Simulation summary

DFT-PBE gives the (001) surface of CaWO4 (space group I41/a) (11.5 Å film) a mean NN distance of 1.905 Å, a separation of the film's two opposite outermost atomic planes of 10.56 Å and a shortest interatomic distance d_min of 1.781 Å.
DFT-PBEsol predicts that the (010) surface of CoFe (space group P21/m) (9.9 Å film) has a mean NN distance of 2.379 Å, a separation of the film's two opposite outermost atomic planes of 7.933 Å and a shortest interatomic distance d_min of 2.352 Å.
DFT-PBEsol predicts that a (100) slab of cristobalite-type GeO2 (space group P4_12_12) (slab thickness = 7.5 Å) has a mean NN distance of 1.750 Å, a separation of the film's two opposite outermost atomic planes of 4.896 Å and a shortest interatomic distance d_min of 1.740 Å.
DFT-PBEsol gives a (110) slab of B2 AgSc (slab thickness = 14.4 Å) a mean NN distance of 2.853 Å, a separation of the film's two opposite outermost atomic planes of 12.02 Å and a shortest interatomic distance d_min of 2.810 Å.
DFT (LDA) predicts that a (10-10) slab of PtNi (space group R-3m) (slab thickness = 6.2 Å) has a mean NN distance of 2.476 Å, a separation of the film's two opposite outermost atomic planes of 5.145 Å and a shortest interatomic distance d_min of 2.398 Å.
DFT (LDA) gives the (11-20) surface of Ga2PAs (space group R3m) (3.9 Å film) a mean NN distance of 2.308 Å, a separation of the film's two opposite outermost atomic planes of 2.564 Å and a shortest interatomic distance d_min of 2.263 Å.
DFT-PBE gives a (11-20) slab of TaLi2SbO6 (space group R-3) (slab thickness = 10.4 Å) a mean NN distance of 1.942 Å, a separation of the film's two opposite outermost atomic planes of 9.712 Å and a shortest interatomic distance d_min of 1.799 Å.
DFT-PBEsol gives a (11-20) slab of Ni2PtCo2 (space group R3m) (slab thickness = 7.7 Å) a mean NN distance of 2.378 Å, a separation of the film's two opposite outermost atomic planes of 6.777 Å and a shortest interatomic distance d_min of 2.300 Å.
DFT-PBE predicts that a (11-20) slab of ordered Cd0.5Zn0.5Te (space group R3m) (slab thickness = 9.0 Å) has a mean NN distance of 2.681 Å, a separation of the film's two opposite outermost atomic planes of 7.519 Å and a shortest interatomic distance d_min of 2.618 Å.
DFT-PBEsol predicts that a (010) slab of TiAg2BaSe4 (space group I222) (slab thickness = 7.5 Å) has a mean NN distance of 2.539 Å, a separation of the film's two opposite outermost atomic planes of 6.919 Å and a shortest interatomic distance d_min of 2.368 Å.
DFT-PBEsol gives a (110) slab of RuNi (space group P4/mmm) (slab thickness = 10.9 Å) a mean NN distance of 2.503 Å, a separation of the film's two opposite outermost atomic planes of 8.946 Å and a shortest interatomic distance d_min of 2.468 Å.
DFT-PBEsol gives a (100) slab of orthorhombic HfSrO3 (space group Pnma) (slab thickness = 5.8 Å) a mean NN distance of 2.068 Å, a separation of the film's two opposite outermost atomic planes of 4.735 Å and a shortest interatomic distance d_min of 1.928 Å.
DFT-PBEsol predicts that a (110) slab of PtGe2 (space group Pnnm) (slab thickness = 12.7 Å) has a mean NN distance of 2.503 Å, a separation of the film's two opposite outermost atomic planes of 11.13 Å and a shortest interatomic distance d_min of 2.460 Å.
DFT-PBEsol gives a (001) slab of B1 InN (slab thickness = 4.6 Å) a mean NN distance of 2.295 Å, a separation of the film's two opposite outermost atomic planes of 2.320 Å and a shortest interatomic distance d_min of 2.295 Å.
DFT-PBE gives a (11-20) slab of PtSeTe (space group P3m1) (slab thickness = 3.9 Å) a mean NN distance of 2.467 Å, a separation of the film's two opposite outermost atomic planes of 2.750 Å and a shortest interatomic distance d_min of 2.387 Å.
DFT-PBEsol predicts that a (11-20) slab of MoNbN2 (space group P-6m2) (slab thickness = 4.4 Å) has a mean NN distance of 2.016 Å, a separation of the film's two opposite outermost atomic planes of 2.879 Å and a shortest interatomic distance d_min of 1.993 Å.
DFT-PBE predicts that a (010) slab of Ni3RuN (space group C2/m) (slab thickness = 5.9 Å) has a mean NN distance of 1.834 Å, a separation of the film's two opposite outermost atomic planes of 5.440 Å and a shortest interatomic distance d_min of 1.729 Å.
DFT-r2SCAN gives a (100) slab of CdBaAsF (space group P4/nmm) (slab thickness = 8.8 Å) a mean NN distance of 2.618 Å and a separation of the film's two opposite outermost atomic planes of 6.766 Å.
rev-vdW-DF2 gives an isolated sheet of Ge2PBr (space group Pmn2_1) (1 layer thick) a mean NN distance of 2.497 Å, an out-of-plane distance between the outermost atoms of 8.608 Å, a lattice parameter a of 3.759 Å and a lattice constant b of 4.504 Å.
PBE+D3(BJ) predicts that an isolated sheet of NbScP2Br2 (space group Pm) (3-layer) has a mean NN distance of 2.511 Å, an out-of-plane distance between the outermost atoms of 14.72 Å and a mean interlayer d-spacing of 5.799 Å.
DFT-PBEsol predicts that a (001) slab of Cd2Au3 (space group C2/m) (slab thickness = 14.2 Å) has a mean NN distance of 2.800 Å, a separation of the film's two opposite outermost atomic planes of 12.56 Å and a shortest interatomic distance d_min of 2.727 Å.
DFT-PBEsol gives a (001) slab of Sn4Pt (space group Ccce) (slab thickness = 6.4 Å) a mean NN distance of 2.642 Å, a separation of the film's two opposite outermost atomic planes of 5.051 Å and a shortest interatomic distance d_min of 2.617 Å.
DFT-PBE gives a (100) slab of ScCu2N2I (space group I-4m2) (slab thickness = 8.1 Å) a mean NN distance of 2.136 Å, a separation of the film's two opposite outermost atomic planes of 7.428 Å and a shortest interatomic distance d_min of 1.853 Å.
DFT-PBE gives a (0001) slab of NbGe2 (space group P6_222) (slab thickness = 4.5 Å) a mean NN distance of 2.640 Å, a separation of the film's two opposite outermost atomic planes of 2.522 Å and a shortest interatomic distance d_min of 2.640 Å.